amorphous TiO2, one H2O molecule, at one cell's lowest site, centred 2.39 Å from the nearest atom of the undisturbed glass, closest contact H to O 1.56 Å, at rest by r2SCAN+rVV10 (remark: a learned potential made the glass; for the intact gas, which may also react with the glass) -> net Bader charge on the molecule 0.00 e, max. bond length (molecule) 1.001 Å, maximum host-atom displacement 0.23 Å, energy cost of deforming the glass 0.54 eV
otherwise clean 2×1-reconstructed Ge(001) with the first atom's dimer partner replaced by one Sb atom, reaction H* + H* → H2(g) (recombinative desorption) at neighbouring atoms of two dimers in one row (Ge-H and Ge-H), lateral cell area of 2.56 nm² by transition-state theory on r2SCAN+rVV10 (remark: this method missed its lab check on barriers) -> common logarithm of the reaction rate constant over the barrier (s⁻¹) at T = 300 °C -0.4, common logarithm of the reaction rate constant over the barrier (s⁻¹) at T = 400 °C 1.6, common logarithm of the reaction rate constant over the barrier (s⁻¹) at T = 500 °C 3.1
w-AlN:Sc with Sc at 33.3% of cation sites, (0001) film, 0% epitaxial strain, one Al32Sc16N48 SQS supercell by PBEsol (remark: not checked against measurements) -> piezoelectrically stiffened longitudinal sound velocity along the c axis 8.48 km s⁻¹
Ta((CH3)3CN)(HN(CH3)2)(N(CH3)2)2(NH2) adsorbed on N-terminated ε-TaN(10-11) by rev-vdW-DF2 (remark: this method missed its lab check) -> formation energy ΔEf with respect to solid tantalum and gaseous CH4, NH3 and H2 3.02 eV
breaking of the silicon-silicon bond in Si(OH)3-SiH3 (a molecular model of silicon) by the F⁻ ion in water, 1 further explicit water, etchant at 1 mol/L, associative path by r2SCAN-D4/SMD//B3LYP-D4 (remark: this method missed its lab check; with so few waters the separated reactants lie too high, so the etchant seems too reactive) -> free energy of activation ΔG_act (25 °C, max. rise from reactants or any prior minimum) 23.3 kJ/mol, common logarithm of the transition-state theory (TST) rate per bond per second in 1 molar etchant at 25 °C 8.7
gas-phase reaction Te(OiPr)2 → Te(OH)(OiPr) + propene by transition-state theory on PBE0-D3(BJ) (remark: not checked against measurements) -> log10 of the first-order rate coefficient at the high-pressure limit, in s⁻¹, at 200 °C -11.0, log10 of the first-order rate coefficient at the high-pressure limit, in s⁻¹, at 300 °C -6.6, log10 of the first-order rate coefficient at the high-pressure limit, in s⁻¹, at 400 °C -3.5
the reaction Nb(CH3)3Cl2* + SiI3* → Nb(CH3)3Cl* + SiClI3* on Si-terminated NbSi2(10-12) by harmonic transition-state theory on rev-vdW-DF2 (remark: this method missed its lab check on barriers; only an estimate, as no saddle converged) -> log₁₀(k1/s⁻¹), forward step, per site with θ = 1 for each adsorbed reactant, T = 200 °C 2.0, log₁₀(k1/s⁻¹), forward step, per site with θ = 1 for each adsorbed reactant, T = 300 °C 4.4, log₁₀(k1/s⁻¹), forward step, per site with θ = 1 for each adsorbed reactant, T = 400 °C 6.1, lg(k_rev/s⁻¹) at 300 °C, site-normalised, unit coverages 10.3
aqueous-phase Si–O bond scission by HF + H3O⁺ in the SiO2 model cluster Si(OH)F2-OSi(OH)3, explicit solvation by 3 extra waters, 1 molar etchant in preassociated form, associative channel by ωB97M-V/C-PCM//B3LYP-D4 (remark: this method missed its lab check) -> free energy of activation ΔG_act (25 °C, max. rise from reactants or any prior minimum) 46.8 kJ/mol, log10 of the Eyring rate constant per bond (s⁻¹) at 25 °C and 1 M preassociated etchant 4.6
gaseous SiCl(OEt), name: chloro(ethoxo)silicon by ωB97M-V//ωB97X-D3(BJ) (remark: not checked against measurements) -> ionisation energy (vertical) 9.69 eV, adiabatic ionization potential 9.02 eV, electron affinity (adiabatic) 0.32 eV, vertical photodetachment energy of the anion 0.77 eV
one Nb atom on free-standing pristine monolayer 1T-ZrS2 by RPBE on r2SCAN+rVV10 geometries (remark: not checked against measurements) -> through-sheet diffusion barrier from where the atom lands 2.21 eV
OH-terminated amorphous HfO2 (6.7 OH nm⁻²), reaction O-H* + Hf(MeCp)2Me(OMe) → O-Hf(MeCp)2(OMe)* + CH4 (Hf(MeCp)2Me(OMe) = methoxo(methyl)bis(methylcyclopentadienyl)hafnium) at a full inhibitor layer of butylphosphonic acid (bound by BuPO3H2 + OH* → PC4H10O3* + H2O; 3.3 per nm²), less one molecule per cell,, slab cell with a surface area of 1.19 nm² by HSE06-D3(BJ)//r2SCAN+rVV10 (remark: not checked against measurements; a product has no bond to the surface, and might desorb; a surface atom is drawn up, over an unknown barrier; one patch of a glass that a learned potential made; the separated products may be too high) -> ΔEr for non-interacting reactants going to non-interacting products -1.99 eV
two-atom system of uncharged Ne and Cu in free space, lowest electronic state identified by scalar-relativistic r2SCAN -> highest occupied molecular orbital (HOMO) energy at r = 0.15 Å -1.62 eV, highest occupied molecular orbital (HOMO) energy at r = 0.2 Å -1.99 eV, highest occupied molecular orbital (HOMO) energy at r = 0.25 Å -2.12 eV, highest occupied molecular orbital (HOMO) energy at r = 0.3 Å -5.27 eV, highest occupied molecular orbital (HOMO) energy at r = 0.35 Å -4.63 eV, highest occupied molecular orbital (HOMO) energy at r = 0.4 Å -4.21 eV
amorphous Al2O3, reaction Al-O + H2O → Al-OH + H-O of one molecule with one Al-O bond, at one 1.83 Å bond picked for a low transition state and for a low product, with the attacked Al bonded to 5 O, and the leaving O to 3 Al at angles of 118° and 148° to the bond by r2SCAN+rVV10 (remark: this method missed its lab check on reaction energies; a learned potential made the glass; other bonds change too; the search is unsure in glasses with a metal; includes a lasting rearrangement of the glass) -> reaction energy relative to the gas-phase molecule and the pristine glass (negative = exothermic) -1.00 eV
4H-SiC (space group P63mc), carbon–silicon divacancy (Vac(C)–Vac(Si)), 4H polytype, charge +1, spin 3/2, on the hexagonal site of C and the hexagonal site of Si, about C3v symmetry, nucleus: Si with 4 C at 1.88 to 1.89 Å, 3.58 Å from the atom with the most spin, mean of 3 alike by DD-PBE0 on HSE06 geometries (remark: a state with opposed spins is lower; not HSE06's ground state) -> integrated spin magnetization in the atom's Voronoi volume 0.001 electrons
gas-phase electron–SiFCl2Br collision process yielding the SiCl2Br⁺ fragment ion, a neutral F atom and 2 free electrons by CCSD(T)//ωB97X-D3(BJ) (remark: not checked against measurements) -> reaction threshold energy from thermochemistry at 0 K 14.34 eV
ZrSi2 (space group Cmcm), interstitial H diffusion by PBEsol on rescaled r2SCAN geometries (remark: not checked against measurements) -> activation energy for migration in the (010) plane neglecting zero-point energy 0.28 eV, energy barrier to diffusion parallel to the (010) plane with zero-point vibrational energy from r2SCAN 0.23 eV
ZrHg3 (space group Pm-3m), structure optimized with r2SCAN by LAK (remark: the lattice has imaginary phonons at 295 K in one or more functionals) -> Fermi velocity averaged over the Fermi surface 5.36 ×10⁵ m/s
2×1-reconstructed Si(001), otherwise Br-terminated, reaction SiH2Cl2(g) → SiH2Cl* + Cl* (dissociative adsorption) at the two atoms of one dimer (bare Si and bare Si), lateral cell area of 2.36 nm² by transition-state theory on HSE06-D3(BJ)//r2SCAN+rVV10 with a ωB97M-V cluster correction (remark: r2SCAN+rVV10 missed its lab check on barriers) -> log rate (base 10, s⁻¹ per free site) with the gas at 1 Torr as the initial state, at 600 °C 3.9, log rate (base 10, s⁻¹ per free site) with the gas at 1 Torr as the initial state, at 800 °C 3.5, log rate (base 10, s⁻¹ per free site) with the gas at 1 Torr as the initial state, at 1000 °C 3.2, lg(k/s⁻¹), adsorbed state → TS, at 400 °C 10.4, lg(k/s⁻¹), adsorbed state → TS, at 600 °C 10.9, lg(k/s⁻¹), adsorbed state → TS, at 800 °C 11.2
a-Si3N4 with 4.3 NH2/nm² and 4.3 NH/nm², reaction [C5H7O2]* + RuO4 → [C5H7O2]O2RuO2* at a full inhibitor layer of acetylacetone (enol) (bound by Hacac + NH2* → C5H7O2* + NH3; 3.4 per nm²), 1.16 nm² slab cell, gas phase at 10 Pa by transition-state theory on optB88-vdW//r2SCAN+rVV10 (remark: not checked against measurements; its edge-sharing tetrahedra may be unusually reactive; one patch of a glass that a learned potential made; the product can fall back, so it assumes a further step that takes 1 s; the slab has a lower form; with estimated vibrations) -> log10 of net reaction events per site per second at 150 °C, disregarding competing reactions 3.8, log10 of net reaction events per site per second at 250 °C, disregarding competing reactions 2.4, log10 of net reaction events per site per second at 350 °C, disregarding competing reactions 0.0
the aqueous cleavage of the Si-H bond of SiH2(GeH3)-H (a cluster model of SiGe) by HF, 3 further explicit waters, etchant at 1 mol/L, associative path by DLPNO-CCSD(T)/CBS//B3LYP-D4 plus ωB97M-V/SMD solvation (remark: this method missed its lab check) -> free energy of activation ΔG_act (25 °C, max. rise from reactants or any prior minimum) 93.4 kJ/mol, common logarithm of the transition-state theory (TST) rate per bond per second in 1 molar etchant at 25 °C -3.6
Mo (space group Im-3m), Te on Mo's site at the top of the slip by 1/2[1-11] on (110) by r2SCAN -> Bader charge on Te at the site closest to the fault plane -0.66 e, dNN(Te), site closest to fault plane 2.773 Å, Bader charge of Te far from the fault -0.69 e, shortest bond length of Te in the bulk-like region away from the fault 2.785 Å, ΔV_rel at a site remote from the fault plane 3.9 Å^3
Ir(CH2CHCH2)2* dissociation into Ir(CH2CHCH2)* and CH2CHCH2* on the Al/Ir-terminated IrAl(110) surface by r2SCAN+rVV10//rev-vdW-DF2 (remark: this method puts whole depositions too far uphill; a bond is so stretched that an adsorbate may be little more than its pieces) -> reaction energy for separately adsorbed reactants and products -0.27 eV
(100)-oriented cubic A15 Mo3Si with one H* adsorbate per cell on its Mo/Si terminating plane, 95 Å² surface supercell by LAK + Boltzmann transport (remark: the same calculation in r2SCAN missed its lab check on pure metals) -> diffusivity of surface scattering, 1 - p (0 if perfectly specular) 0.292, surface-scattering contribution to the resistivity–thickness product per surface, thick-film limit, averaged over current directions 5.88 μΩ cm nm, thick-film resistivity increase times thickness per surface for current along the lower-resistivity of two perpendicular in-plane axes 5.87 μΩ cm nm, surface-scattering resistivity contribution times thickness, per surface of a thick film, with current along the more resistive of two perpendicular in-plane directions 5.89 μΩ cm nm, effective diffuse-scattering area per defect 18.3 Å², rise in ρd above the clean-surface value, normalised to one defect per nm² 3.69 μΩ cm nm
atomic Cl adsorbed on Ru/Si-terminated CsCl-type RuSi(110) by RPBE//rev-vdW-DF2 (remark: the same calculation in rev-vdW-DF2 missed its lab check on binding energies) -> ΔG of adsorption at 200 °C and a pressure of 10 Pa, harmonic adsorbate model -1.56 eV, ΔG of adsorption at 300 °C and a pressure of 10 Pa, harmonic adsorbate model -1.37 eV, ΔG of adsorption at 400 °C and a pressure of 10 Pa, harmonic adsorbate model -1.17 eV